Crystal  Symmetry  Case  Method  Remark  Result
CdCu₂GeTe₄  I4̄2m  indium incorporated on the cadmium sublattice  HSE06  -  (0/1+) level relative to the valence band maximum 0.67 eV; (0/1+) level's depth below the conduction band minimum 0.02 eV
Al₂SrS₄  Fddd  vacant aluminum site, 32h site at (0.08, 0.3, 0.25), under the most favorable growth conditions for the defect  r²SCAN with HSE06 band edges  further charges may be stable  formation energy with the Fermi level at midgap 1.92 eV
Ta₀.₅W₀.₅S₂  R3m  random substitutional alloy  r²SCAN+rVV10  -  mean nearest-neighbour W–S distance 2.42 Å; mean nearest-neighbour Ta–S distance 2.45 Å
alpha-AlF₃  R3̄c  beryllium incorporated on the aluminum sublattice  DD-RSH-CAM  -  (2+/3+) level relative to the valence band maximum 2.86 eV; (2+/3+) level's depth below the conduction band minimum 12.78 eV